Computed values

Compound; System; Functional; Remark; Harmonic wavenumber (intensity-weighted mean) [cm-1]; Harmonic wavenumber with D in place of H [cm-1]
amorphous SiO₂ with a surface OH density of 4.1 nm⁻²; "band of the rock of CH3 bonded to N (mixed with the antisymmetric N-C stretch of CH3 bonded to N; the 2nd highest in wavenumber of 4 such; 2 modes per cell) at the reacting site before the step O-H* + O-SiMe2(NMe2)* → (O)2SiMe2* + HNMe2 (earlier: SiMe2(NMe2)2 binds at O-H and loses NMe2 as HNMe2), cell area 1.5 nm²"; r2SCAN+rVV10; "such values missed their lab check in r2SCAN+rVV10; one small patch, and a learned potential made the glass"; 1170; 1033